DFT results

crystal; space group; case; method; work function φ [eV]
Ti5NbC6; C2/m; (1 3 1) facet; DFT-r2SCAN; 4.19